Simulation summary

a-In-Ga-O (cation ratio In:Ga = 1:1), Ga atom (bonded to 4 O; 3.54 Å from the defect) at an O vacancy (charge +2; the missing O was bonded to 2 In and 1 Ga; nearest metals Ga at 2.5 Å, In at 2.5 Å, In at 2.6 Å, Ga at 2.7 Å and In at 3.4 Å) by DFT-r2SCAN (remark: not checked against measurements; a learned potential made the glass; without the cell's charged background, about 0.2 eV higher per unit of positive charge; with the core hole its sign may differ) -> Ga 1s binding energy shift without final-state effects, relative to the Ga average in the defect-free film 0.68 eV, initial-state Ga 1s core-level shift (CLS) from the same atom's binding energy in the pristine structure 0.13 eV
amorphous phase of In-Ga-Zn-O with 1:3:2 cation stoichiometry, Ga atom (bonded to 4 O; 3.84 Å from the defect) at an O vacancy (charge +2; the missing O was bonded to 2 Ga and 1 Zn; nearest metals Ga at 2.3 Å, Zn at 2.7 Å, Ga at 3.2 Å, Ga at 3.4 Å and Zn at 3.5 Å) by DFT-r2SCAN (remark: not checked against measurements; a learned potential made the glass; without the cell's charged background, about 0.2 eV higher per unit of positive charge; with the core hole its sign may differ) -> Ga 1s binding energy shift without final-state effects, relative to the Ga average in the defect-free film 0.15 eV, initial-state Ga 1s core-level shift (CLS) from the same atom's binding energy in the pristine structure 0.05 eV
amorphous InGaZnO4 of low density (5.24 g/cm³), Ga atom (bonded to 4 O; 3.81 Å from the defect) at an O vacancy holding one H (charge +1; as H on metal; the missing O was bonded to 2 Ga and 1 Zn; nearest metals Ga at 1.7 Å, Ga at 1.8 Å, Zn at 3.4 Å, Ga at 3.9 Å and In at 3.9 Å) by DFT-r2SCAN (remark: not checked against measurements; a learned potential made the glass; without the cell's charged background, about 0.2 eV higher per unit of positive charge; with the core hole its sign may differ) -> Ga 1s binding energy shift without final-state effects, relative to the Ga average in the defect-free film 0.11 eV, initial-state Ga 1s core-level shift (CLS) from the same atom's binding energy in the pristine structure 0.07 eV
amorphous phase of In-Ga-Zn-O with 2:1:1 cation stoichiometry, Ga atom (bonded to 4 O; 3.46 Å from the defect) at an O vacancy (charge +2; the missing O was bonded to 2 In and 1 Zn; nearest metals In at 2.2 Å, Zn at 2.4 Å, In at 2.4 Å, In at 3.1 Å and Zn at 3.2 Å) by DFT-r2SCAN (remark: not checked against measurements; a learned potential made the glass; without the cell's charged background, about 0.2 eV higher per unit of positive charge; with the core hole its sign may differ) -> Ga 1s binding energy shift without final-state effects, relative to the Ga average in the defect-free film -0.16 eV, initial-state Ga 1s core-level shift (CLS) from the same atom's binding energy in the pristine structure 0.00 eV
amorphous In-Ga oxide (In:Ga = 1:2), Ga atom (bonded to 5 O; to 4 O without the defect; 2.71 Å from the defect) at interstitial H (charge +1; as a hydroxyl; nearest metals Ga at 2.3 Å, In at 2.5 Å, In at 2.5 Å, Ga at 2.7 Å and Ga at 2.9 Å) by DFT-r2SCAN (remark: not checked against measurements; a learned potential made the glass; without the cell's charged background, about 0.2 eV higher per unit of positive charge; with the core hole its sign may differ) -> Ga 1s binding energy shift without final-state effects, relative to the Ga average in the defect-free film 0.20 eV, initial-state Ga 1s core-level shift (CLS) from the same atom's binding energy in the pristine structure 0.10 eV
amorphous In-Ga-Zn oxide (In:Ga:Zn = 2:1:2), Ga atom (neighbours O at 1.89, 1.90, 1.92 and 2.10 Å; H at 1.71 Å; nearest metal In at 3.11 Å; 1.71 Å from the defect) at an O vacancy holding one H (charge +1; as H on metal; the missing O was bonded to 3 In and 1 Ga; nearest metals Ga at 1.9 Å, In at 2.2 Å, In at 2.4 Å, In at 2.5 Å and Ga at 3.4 Å) by DFT-r2SCAN (remark: not checked against measurements; a learned potential made the glass; without the cell's charged background, about 0.2 eV higher per unit of positive charge; with the core hole its sign may differ) -> Ga 1s binding energy shift without final-state effects, relative to the Ga average in the defect-free film 0.56 eV, initial-state Ga 1s core-level shift (CLS) from the same atom's binding energy in the pristine structure 0.44 eV
amorphous In-Ga-Zn oxide (In:Ga:Zn = 4:1:1), Ga atom (bonded to 5 O; 3.69 Å from the defect) at an O vacancy (charge +2; the missing O was bonded to 2 In and 2 Zn; nearest metals In at 2.0 Å, Zn at 2.4 Å, In at 2.7 Å, Zn at 2.8 Å and In at 3.4 Å) by DFT-r2SCAN (remark: not checked against measurements; a learned potential made the glass; includes a lasting rearrangement of the glass; without the cell's charged background, about 0.2 eV higher per unit of positive charge; with the core hole its sign may differ) -> Ga 1s binding energy shift without final-state effects, relative to the Ga average in the defect-free film 0.63 eV, initial-state Ga 1s core-level shift (CLS) from the same atom's binding energy in the pristine structure 0.44 eV
amorphous In-Ga-Zn oxide (In:Ga:Zn = 1:1:2), Ga atom (bonded to 4 O; 3.50 Å from the defect) at interstitial H (charge -1; as H on metal; nearest metals Zn at 1.6 Å, Zn at 1.9 Å, Zn at 2.6 Å, Ga at 2.8 Å and Zn at 3.2 Å) by DFT-r2SCAN (remark: not checked against measurements; a learned potential made the glass; usually not the lowest form at this charge; without the cell's charged background, about 0.2 eV higher per unit of positive charge; with the core hole its sign may differ) -> Ga 1s binding energy shift without final-state effects, relative to the Ga average in the defect-free film 0.74 eV, initial-state Ga 1s core-level shift (CLS) from the same atom's binding energy in the pristine structure -0.06 eV
amorphous phase of In-Ga-Zn-O with 3:2:1 cation stoichiometry, Ga atom (bonded to 4 O; 3.83 Å from the defect) at an O vacancy holding two H (charge 0; as two H on metals; the missing O was bonded to 2 In and 1 Zn; nearest metals In at 2.0 Å, Zn at 2.3 Å, In at 2.4 Å, Ga at 2.8 Å and Ga at 3.4 Å) by DFT-r2SCAN (remark: not checked against measurements; a learned potential made the glass; with the core hole its sign may differ) -> Ga 1s binding energy shift without final-state effects, relative to the Ga average in the defect-free film 0.04 eV, initial-state Ga 1s core-level shift (CLS) from the same atom's binding energy in the pristine structure 0.07 eV
amorphous phase of In-Ga-Zn-O with 1:2:1 cation stoichiometry, Ga atom (bonded to 4 O; 3.76 Å from the defect) at an O vacancy (charge +2; the missing O was bonded to 2 Ga and 1 Zn; nearest metals Zn at 2.1 Å, Ga at 2.7 Å, Ga at 2.9 Å, Ga at 3.3 Å and Ga at 3.3 Å) by DFT-r2SCAN (remark: not checked against measurements; a learned potential made the glass; includes a lasting rearrangement of the glass; without the cell's charged background, about 0.2 eV higher per unit of positive charge; with the core hole its sign may differ) -> Ga 1s binding energy shift without final-state effects, relative to the Ga average in the defect-free film 0.09 eV, initial-state Ga 1s core-level shift (CLS) from the same atom's binding energy in the pristine structure 0.14 eV
a-Ga-Zn-O (cation ratio Ga:Zn = 1:5), Ga atom (neighbours O at 1.83, 1.86, 1.86 and 1.89 Å; nearest metal Zn at 2.83 Å), defect-free, quenched sample 2 by DFT-r2SCAN (remark: not checked against measurements; a learned potential made the glass) -> Ga 1s binding energy shift without final-state effects, relative to the Ga average in the defect-free film 0.11 eV
amorphous In-Ga-Zn oxide (In:Ga:Zn = 2:2:1), Ga atom (bonded to 5 O; 3.65 Å from the defect) at interstitial H (charge +1; as a hydroxyl; nearest metals Zn at 2.3 Å, Zn at 2.5 Å, In at 2.7 Å, Ga at 2.9 Å and Ga at 3.0 Å) by DFT-r2SCAN (remark: not checked against measurements; a learned potential made the glass; includes a lasting rearrangement of the glass; without the cell's charged background, about 0.2 eV higher per unit of positive charge; with the core hole its sign may differ) -> Ga 1s binding energy shift without final-state effects, relative to the Ga average in the defect-free film 0.23 eV, initial-state Ga 1s core-level shift (CLS) from the same atom's binding energy in the pristine structure 0.06 eV